BaTmCo4O7 [P1] / r²SCAN+U / Co–O nearest-neighbor distance 1.84 Å / Tm–O nearest-neighbor distance 2.18 Å / Ba–O nearest-neighbor distance 2.74 Å
niobium triselenide [Cmcm] / r²SCAN+rVV10 / DOS at the Fermi level 0.28 per eV per atom
In<sub>2</sub>YLa [Fm-3m] / DFT-r2SCAN / elastic constant C<sub>11</sub> 69.1 GPa / elastic constant C<sub>12</sub> 49.8 GPa / elastic constant C<sub>44</sub> 46.5 GPa
MnScZr2S6 [R3] / DFT-HSE06 / calculated VBM–CBM gap 0.00 eV
U<sub>3</sub>AgRb<sub>2</sub>S<sub>8</sub> [Cm] / r²SCAN+rVV10 / Ag–S nearest-neighbor distance 2.59 Å / U–S nearest-neighbor distance 2.65 Å / Rb–S nearest-neighbor distance 3.26 Å
C14 Laves phase Mg<sub>2</sub>Ba / DFT-r2SCAN / ε″ (interband, 3 eV) 6.3 / ε″ (interband, 5 eV) 1.8
Li5CoH8 [Cmmm] / DFT-r2SCAN / electron mass parallel to the a-axis 0.60 mₑ / electron effective mass along b 1.1 mₑ / m<sub>e</sub>*[001] 2.4 mₑ
Fr2CrI4 [I4/mmm] / r²SCAN+U+rVV10 / N_3d(E<sub>F</sub>) of Cr in states/(eV·Cr atom) 0.43 / N_5p(E<sub>F</sub>) of I in states/(eV·I atom) 0.066